With DFT (PBE), we obtain for a Sc2InN3(010) slab (Immm) (6.9 Å thick) an E_vac − E_VBM of 4.05 eV.

Calculations on Zn2PI (P3m1) with DFT (PBEsol) (remark: doubtful) yield a mean electronic dielectric constant ε_∞ of 7.484.

With r²SCAN+rVV10, we obtain for a sheet of In2TeSe (R3m) (3 layers) (remark: doubtful) an electron affinity (EA) of 4.68 eV.

Calculations on Mg2PCl (P-6m2) with revPBE yield an average electron effective mass of 0.31 m_e.

With DFT (PBEsol), we obtain for a neutral lead vacancy defect in PbCdSe2 (R-3m) (cell size N_atoms = 28) an average outward relaxation of the first-neighbor shell around the defect of 0.068 Å and a max. displacement of host atoms of 0.100 Å.

With rev-vdW-DF2, we obtain for a 2D sheet of ordered In0.75Ga0.25Se (remark: doubtful) an E_vac − E_VBM of 6.20 eV.

Calculations on AlIn4GaN6 (Cm) with DFT (PBEsol) yield a volume per atom of 13.8 Å3/atom.

With DFT (PBEsol), we obtain for YIn3As2Br6 (Fmmm) a mean In–neighbor distance (6 nearest neighbors) of 2.810 Å.

Calculations on SnPtS4 (C2/m) with PBE+D3(BJ) yield an average interlayer distance d of 5.572 Å.

With DFT (PBEsol), we obtain for NaSn2 (C2/m) a density of states within about 0.4 eV of the Fermi energy of 0.184 states/eV per atom.

Calculations on substitutional antimony on the phosphorus site (site 4 of 4) in Al3P2As (P3m1) (on 1 of 16 sublattice sites) with HSE06 hybrid DFT yield a calculated width of the largest electronic gap close to E_F of 2.108 eV and a calculated energy gap between occupied and unoccupied states of 2.108 eV.

With DFT (PBE), we obtain for AgCuS2 (P2_1/c) a min. internuclear distance of 2.273 Å.

Calculations on W2CSi (P-6m2) with PET-MAD-S 1.6 (machine-learned potential) yield a formation energy of -0.08 eV atom⁻¹.

Calculations on Ca3MgF8 (Pm-3m) with DFT (PBE) (remark: doubtful: it includes the strain energy of another functional's geometry) yield a formation energy of -3.80 eV atom⁻¹.

With PET-OMat-S (machine-learned potential), we obtain for a neutral Al-on-As antisite (next to 3 Al and 1 Ga) in GaAl3PAs3 (R3m) (32-atom cell, from the pure elements) a ΔE_f of 3.04 eV.

Calculations on an alpha-cristobalite SiO2(001) slab (12.4 Å thick) with HSE06@PBE yield an E_vac − E_VBM of 9.50 eV. Measurements on SiO2 (amorphous) find an ionisation energy of 9.4 eV.

Calculations on an ordered SrHf0.5Ti0.5O3(100) slab (I4/m) (5.6 Å thick) with LDA+U yield an E_vac − E_VBM of 5.32 eV.

With r2SCAN meta-GGA, we obtain for a B1 InN(001) slab (11.6 Å thick) a surface energy γ of 0.99 J m⁻².

Calculations on a neutral Au interstitial in SrAu2 (P6/mmm) (36-atom cell, Sr-rich) with DFT (PBE) yield a ΔE_f of 1.70 eV.

Calculations on a 2D sheet of ZrSnSe4 with HSE06 hybrid DFT (remark: doubtful: the step to a band edge, which was taken from another method's bands, may not hold here) yield a workfunction of 6.13 eV.

Calculations on K2Hg2BiSb (P-6m2) with DFT (PBEsol) yield a lattice constant a of 4.880 Å and a c-axis lattice parameter of 10.22 Å.

With MACE-MPA-0+D3(BJ) (machine-learned potential), we obtain for a 2D sheet of ZrMo2O8 (P-3m1) (2-layer) a cleavage energy of 0.49 J m⁻².

Calculations on a neutral zirconium-on-tantalum antisite defect (site 3 of 3) in Zr2Ta5C7 (P-1) (cell size N_atoms = 28) with DFT (PBEsol) yield an average outward relaxation of the first-neighbor shell around the defect of 0.045 Å and a max. displacement of host atoms of 0.050 Å.

With DFT (PBEsol), we obtain for substitutional aluminum on the silicon site (site 1 of 2) in WSiC2 (P3m1) (on 1 of 8 sublattice sites) a lattice constant a of 3.122 Å, a c-axis lattice parameter of 11.00 Å, a ⟨d⟩ from the doped site to its 4 NNs of 1.983 Å and a per-atom volume change ΔV/V_0 of 1.165 %.